Computed values

| formula | system | method | remark | ideal tensile strength change with respect to the single crystal strained the same way in a minimal cell [%] |
|---|---|---|---|---|
| the Σ3 (112)[1-10] symmetric tilt grain boundary in CsCl-type NiAl | pulled along its normal at 0 K with the lateral lattice held, 44-site bicrystal 4.0 Å across at its narrowest with boundaries 13 Å apart | r²SCAN | not checked against measurements | -14.6 |
| Σ3 (110) twist grain boundary in bcc Mo | normal tension at 0 K with lateral dimensions held fixed, 39-site periodic bicrystal 2.7 Å wide at its narrowest, boundaries 15 Å apart | PBEsol | not checked against measurements | -10.0 |